Computed values

LaCrC (P4/nmm) / r2SCAN+rVV10 / La 5d electron count per atom (filled states): 2.1 / mean energy of the filled lanthanum 5d states measured from the Fermi level: -2.15 eV / La 4f electron count per atom (filled states): 0.2 / mean energy of the filled lanthanum 4f states measured from the Fermi level: -1.90 eV / Cr 3d electron count per atom (filled states): 5.0 / mean energy of the filled chromium 3d states measured from the Fermi level: -2.61 eV